First-principles data

formula; symmetry; functional; remark; result
rhombohedral CdHg₃Se₃Te; R3m; Stillinger-Weber (force field); -; "elastic stiffness coefficient c44 17.78 GPa; Poisson's ratio (Voigt–Reuss–Hill average) 0.324; aggregate compressional wave velocity V_P 3.152 km s⁻¹; polycrystalline transverse sound velocity 1.609 km s⁻¹; θ_D from elastic constants 173.8 K"
trigonal Al₆N₂P₃As; P3m1; DFT (PBEsol); -; "elastic stiffness coefficient c44 37.54 GPa; Poisson's ratio (Voigt–Reuss–Hill average) 0.312; Vickers hardness predicted by an empirical model 6.413 GPa; aggregate compressional wave velocity V_P 7.333 km s⁻¹; polycrystalline transverse sound velocity 3.836 km s⁻¹; θ_D from elastic constants 495.4 K"
hexagonal Na₂LiBi; P6₃/mmc; DFT (PBEsol); -; "elastic stiffness coefficient c44 11.67 GPa; Poisson's ratio (Voigt–Reuss–Hill average) 0.204; aggregate compressional wave velocity V_P 3.197 km s⁻¹; polycrystalline transverse sound velocity 1.948 km s⁻¹; θ_D from elastic constants 213.8 K"
Ti2Ru3; I4/mmm; PET-OMat-S (machine-learned potential); -; "elastic stiffness coefficient c44 85.87 GPa; Poisson's ratio (Voigt–Reuss–Hill average) 0.309; aggregate compressional wave velocity V_P 6.085 km s⁻¹; polycrystalline transverse sound velocity 3.196 km s⁻¹; θ_D from elastic constants 435.7 K"
hexagonal Na₂Cu₂SeTe; P6̄m2; DFT (PBEsol); -; "elastic stiffness coefficient c44 12.34 GPa; Poisson's ratio (Voigt–Reuss–Hill average) 0.278; aggregate compressional wave velocity V_P 3.689 km s⁻¹; polycrystalline transverse sound velocity 2.045 km s⁻¹; θ_D from elastic constants 243.3 K"
rhombohedral MgZn₃S₂Te₂; R3m; PET-OMAD-S (machine-learned potential); -; "elastic stiffness coefficient c44 20.28 GPa; Poisson's ratio (Voigt–Reuss–Hill average) 0.316; aggregate compressional wave velocity V_P 4.317 km s⁻¹; polycrystalline transverse sound velocity 2.241 km s⁻¹; θ_D from elastic constants 257.6 K"
LiHfIrGe; F-43m; DFT (PBEsol); -; "elastic stiffness coefficient c44 110.4 GPa; Poisson's ratio (Voigt–Reuss–Hill average) 0.302; aggregate compressional wave velocity V_P 4.635 km s⁻¹; polycrystalline transverse sound velocity 2.468 km s⁻¹; θ_D from elastic constants 333.8 K"
tetragonal PdNiAgSn; I4̄m2; SevenNet-0 (machine-learned potential); doubtful: it relaxed to a cell whose proportions differ from the given one's by over 8%; "elastic stiffness coefficient c44 27.29 GPa; Poisson's ratio (Voigt–Reuss–Hill average) 0.450; aggregate compressional wave velocity V_P 3.680 km s⁻¹; polycrystalline transverse sound velocity 1.113 km s⁻¹; θ_D from elastic constants 149.4 K"
tetragonal V₂WSi₂; P4/mbm; DFT (PBEsol); -; "elastic stiffness coefficient c44 138.3 GPa; Poisson's ratio (Voigt–Reuss–Hill average) 0.273; aggregate compressional wave velocity V_P 6.681 km s⁻¹; polycrystalline transverse sound velocity 3.736 km s⁻¹; θ_D from elastic constants 523.6 K"
rhombohedral Ag₂RuBr₆; R3̄; rVV10; -; "elastic stiffness coefficient c44 9.06 GPa; largest single-site spin moment (m_max) 1.077 Bohr magnetons; Poisson's ratio (Voigt–Reuss–Hill average) 0.329"
tetragonal Mg₄Cu₃In; P4/mmm; PET-OMAD-S (machine-learned potential); doubtful: it relaxed to a cell whose proportions differ from the given one's by over 8%; "elastic stiffness coefficient c44 51.45 GPa; Poisson's ratio (Voigt–Reuss–Hill average) 0.316; aggregate compressional wave velocity V_P 4.415 km s⁻¹; polycrystalline transverse sound velocity 2.290 km s⁻¹; θ_D from elastic constants 298.6 K"
tetragonal IrCuGa₄; P4/mmm; PET-OMAD-S (machine-learned potential); -; "elastic stiffness coefficient c44 28.97 GPa; Poisson's ratio (Voigt–Reuss–Hill average) 0.387; aggregate compressional wave velocity V_P 3.984 km s⁻¹; polycrystalline transverse sound velocity 1.712 km s⁻¹; θ_D from elastic constants 226.9 K"
beta-TeO₃; -; r2SCAN meta-GGA; -; "elastic stiffness coefficient c44 186.4 GPa; Poisson's ratio (Voigt–Reuss–Hill average) 0.119; aggregate compressional wave velocity V_P 6.541 km s⁻¹; polycrystalline transverse sound velocity 4.303 km s⁻¹; θ_D from elastic constants 621.8 K"
tetragonal Rb₄TeHI; I4mm; PET-MAD-S 1.6+D3(BJ) (machine-learned potential); -; "elastic stiffness coefficient c44 6.25 GPa; Γ-point frequency of the computational cell's topmost phonon branch 636.5 cm-1; Poisson's ratio (Voigt–Reuss–Hill average) 0.262; aggregate compressional wave velocity V_P 2.537 km s⁻¹; polycrystalline transverse sound velocity 1.440 km s⁻¹; θ_D from elastic constants 140.1 K"
rhombohedral Ga₃C; R3̄m; PET-OMat-S (machine-learned potential); -; "elastic stiffness coefficient c44 14.86 GPa; Poisson's ratio (Voigt–Reuss–Hill average) 0.296; aggregate compressional wave velocity V_P 4.258 km s⁻¹; polycrystalline transverse sound velocity 2.294 km s⁻¹; θ_D from elastic constants 310.3 K"
tetragonal Er₂PdAg; P4/mmm; PET-OMat-S (machine-learned potential); -; "elastic stiffness coefficient c44 34.77 GPa; Poisson's ratio (Voigt–Reuss–Hill average) 0.338; aggregate compressional wave velocity V_P 3.347 km s⁻¹; polycrystalline transverse sound velocity 1.655 km s⁻¹; θ_D from elastic constants 196.7 K"
tetragonal MgMoPd₆; P4/mmm; PET-OMAD-S (machine-learned potential); -; "elastic stiffness coefficient c44 99.35 GPa; Poisson's ratio (Voigt–Reuss–Hill average) 0.305; aggregate compressional wave velocity V_P 5.153 km s⁻¹; polycrystalline transverse sound velocity 2.731 km s⁻¹; θ_D from elastic constants 370.9 K"
RbFeO6Cl; P312; MACE-MPA-0 (machine-learned potential); -; "elastic stiffness coefficient c44 10.95 GPa; Poisson's ratio (Voigt–Reuss–Hill average) 0.317; aggregate compressional wave velocity V_P 4.776 km s⁻¹; polycrystalline transverse sound velocity 2.471 km s⁻¹; θ_D from elastic constants 325.9 K"
tetragonal GdCuMnGe₂; I4̄m2; PET-OMat-S (machine-learned potential); -; "elastic stiffness coefficient c44 58.50 GPa; Poisson's ratio (Voigt–Reuss–Hill average) 0.258; aggregate compressional wave velocity V_P 4.403 km s⁻¹; polycrystalline transverse sound velocity 2.513 km s⁻¹; θ_D from elastic constants 319.9 K"
rhombohedral Cd₃Zn₄Se₇; R3; Stillinger-Weber (force field); -; "elastic stiffness coefficient c44 27.56 GPa; Poisson's ratio (Voigt–Reuss–Hill average) 0.290; aggregate compressional wave velocity V_P 4.287 km s⁻¹; polycrystalline transverse sound velocity 2.333 km s⁻¹; θ_D from elastic constants 265.8 K"
trigonal Ru₃AgNi₂; P3m1; HSE06 hybrid DFT; doubtful; "elastic stiffness coefficient c44 13.19 GPa; Poisson's ratio (Voigt–Reuss–Hill average) 0.367; aggregate compressional wave velocity V_P 5.042 km s⁻¹; polycrystalline transverse sound velocity 2.308 km s⁻¹; θ_D from elastic constants 324.9 K"
CaRe2O8; P-3m1; PET-OMat-S+D3(BJ) (machine-learned potential); -; "elastic stiffness coefficient c44 28.78 GPa; Poisson's ratio (Voigt–Reuss–Hill average) 0.187"
cubic Ta₂NbPt; Fm3̄m; DFT (PBEsol); -; "elastic stiffness coefficient c44 104.2 GPa; Drude plasma energy ħω_p averaged over directions 5.066 eV; mean ρ_0 × λ over crystal directions 8.393 10⁻¹⁶ Ω m²; Poisson's ratio (Voigt–Reuss–Hill average) 0.330; aggregate compressional wave velocity V_P 4.668 km s⁻¹; polycrystalline transverse sound velocity 2.352 km s⁻¹"
trigonal ordered CdS₀.₈Te₀.₂; P3m1; MACE-MPA-0 (machine-learned potential); -; "elastic stiffness coefficient c44 12.01 GPa; Poisson's ratio (Voigt–Reuss–Hill average) 0.362; aggregate compressional wave velocity V_P 3.608 km s⁻¹; polycrystalline transverse sound velocity 1.680 km s⁻¹; θ_D from elastic constants 184.9 K"
trigonal Sr₃Ag₂Zn₂P₄; P3̄m1; PET-OMat-S (machine-learned potential); -; "elastic stiffness coefficient c44 30.78 GPa; Poisson's ratio (Voigt–Reuss–Hill average) 0.248; aggregate compressional wave velocity V_P 4.632 km s⁻¹; polycrystalline transverse sound velocity 2.682 km s⁻¹; θ_D from elastic constants 312.9 K"
Li2AgPSe4; I-42m; SevenNet-0 (machine-learned potential); -; "elastic stiffness coefficient c44 7.55 GPa; Γ-point frequency of the computational cell's topmost phonon branch 335.8 cm-1; Poisson's ratio (Voigt–Reuss–Hill average) 0.382; aggregate compressional wave velocity V_P 2.954 km s⁻¹; polycrystalline transverse sound velocity 1.290 km s⁻¹; θ_D from elastic constants 149.8 K"
tetragonal Pt₄Pd₆LiAg; I4/mmm; MACE-MPA-0 (machine-learned potential); -; "elastic stiffness coefficient c44 68.96 GPa; Poisson's ratio (Voigt–Reuss–Hill average) 0.345; aggregate compressional wave velocity V_P 4.018 km s⁻¹; polycrystalline transverse sound velocity 1.955 km s⁻¹; θ_D from elastic constants 262.2 K"
SrCaCuGa; R3m; SevenNet-l3i5 (machine-learned potential); -; "elastic stiffness coefficient c44 6.19 GPa; Poisson's ratio (Voigt–Reuss–Hill average) 0.331; aggregate compressional wave velocity V_P 3.405 km s⁻¹; polycrystalline transverse sound velocity 1.713 km s⁻¹; θ_D from elastic constants 179.7 K"
trigonal Li₂InO₂F; P3̄m1; PET-OMAD-S (machine-learned potential); -; "elastic stiffness coefficient c44 35.10 GPa; Poisson's ratio (Voigt–Reuss–Hill average) 0.279; aggregate compressional wave velocity V_P 5.329 km s⁻¹; polycrystalline transverse sound velocity 2.949 km s⁻¹; θ_D from elastic constants 451.1 K"
trigonal Hg₂Cd₄S₃Se₃; P3m1; SOGGA; -; "elastic stiffness coefficient c44 12.87 GPa; Poisson's ratio (Voigt–Reuss–Hill average) 0.379; aggregate compressional wave velocity V_P 3.536 km s⁻¹; polycrystalline transverse sound velocity 1.561 km s⁻¹; θ_D from elastic constants 176.2 K"
rhombohedral KSbF₆; R3̄; SevenNet-0 (machine-learned potential); -; "elastic stiffness coefficient c44 4.49 GPa; Poisson's ratio (Voigt–Reuss–Hill average) 0.374; aggregate compressional wave velocity V_P 2.246 km s⁻¹; polycrystalline transverse sound velocity 1.007 km s⁻¹; θ_D from elastic constants 133.0 K"
GaVO4; Fd-3m; PET-MAD-S 1.6 (machine-learned potential); -; "elastic stiffness coefficient c44 100.4 GPa; Poisson's ratio (Voigt–Reuss–Hill average) 0.373"